Computed values

Within HISS, tungsten on the zinc site with added hydrogen near the interface of a-HfO2 on a-InGaZn4O7 (0.3 Å into the amorphous HfO2 from interface 1) (remark: one site in one model; one charge is only metastable; the glass itself may hold the carrier; the passivant doesn't stay bonded at the defect; includes a wider rearrangement of the stack; its depth differs with its charge; the same calculation in HSE06 missed its lab check) is found to have a transition level above valence band of amorphous InGaZn4O7 (+4/+1) of 3.91 eV.